Simulation summary

## reaction SiI* → I* + Si* on Si-terminated ZrSi2(021) (axes c < a < b)
rev-vdW-DF2 results
stretched Si-I bond length in the TS geometry (bond breaking): 3.42 Å
ν‡ (magnitude of the imaginary frequency, fixed slab): 25 cm⁻¹
q_Bader(ads) at the TS: -0.56 e
ΔZPE‡ (forward): -0.01 eV

## N vacancy in the interfacial region of the h-BN/ML-MoS₂ stack, 1.8 Å into the h-BN from interface 1, total charge +1, reaction: the N vacancy + H2 → 2 H on its cations
HISS + transition-state theory with a kT/h prefactor results
remark: one path at one site in one model; an end point may not be fully relaxed; may include a change elsewhere in the stack; not checked against measurements
log₁₀ of the forward reaction rate (s⁻¹) including zero-point energy at 125 °C: 10.3
log₁₀ of the forward reaction rate (s⁻¹) including zero-point energy at 400 °C: 11.6
log10 of the ZPE-corrected reverse rate constant in s⁻¹ at 125 °C: -15.0
log10 of the ZPE-corrected reverse rate constant in s⁻¹ at 400 °C: -3.3